compound	symmetry	method	remark	formation energy per atom [eV atom⁻¹]
MgAg2In	Fm-3m, no. 225	DFT-r2SCAN	-	-0.16
CsCaMnO3	Cmce, no. 64	PBE+U	-	-2.18
Mo3AgS3	P63/m	DFT (LDA)	-	-0.53
Pb2Hg2SeSTe2	Pmm2	DFT-PBEsol	-	-0.14
Sc3AlN4	P-6m2, no. 187	WC	doubtful: it includes the strain energy of another functional's geometry	-1.96
TiHfCN	R3m, no. 160	MACE-MPA-0 (machine-learned potential)	-	-1.39
ZrSiC2	Pm, no. 6	DFT-r2SCAN	-	-0.25
In3AlSb2P2	Amm2, no. 38	DFT-PBE	-	-0.17